{"formula": "Mg2Pb", "sg": "#225", "xc": "DFT (PBE)", "density of states within about 0.2 eV of the Fermi energy [states/eV per atom]": 0.110, "Fermi velocity averaged over the Fermi surface [10⁵ m/s]": 6.518}
{"formula": "wurtzite AlN", "sg": "P63mc", "case": "+1.5% uniaxial strain along [11-20], other dimensions held", "xc": "HSE06@PBE", "theoretical energy gap [eV]": 5.35, "experiment": "unstrained AlN (2H, P63mc): band gap = 6.2 eV (300 K)"}
{"formula": "ZrRuBi", "sg": "P-62m", "case": "at 4 GPa", "xc": "DFT (PBE)", "density of states within about 0.2 eV of the Fermi energy [states/eV per atom]": 0.645}
{"formula": "YSc2InAs4", "sg": "#139", "xc": "r2SCAN meta-GGA", "V/N [Å^3/atom]": 22.5}
{"formula": "Ge2SSe", "case": "nanosheet", "xc": "r2SCAN meta-GGA", "remark": "doubtful: it relaxed to a cell whose proportions differ from the given one's by over 8%", "theoretical energy gap [eV]": 1.98}
{"formula": "CdZnSnO4", "sg": "#51", "case": "+1.6% biaxial strain in the (001) plane, other dimensions held", "xc": "DFT (PBE)", "remark": "doubtful", "harmonic mean of the directional hole effective masses [m_0]": 3.443}
{"formula": "BaTiO2S", "sg": "#123", "xc": "GLLB-SC", "average electron effective mass [m_0]": 0.53}
{"formula": "Re3MoS5Se3", "sg": "#6", "xc": "PBE+D3(BJ)", "density of states within about 0.4 eV of the Fermi energy [states/eV per atom]": 0.368}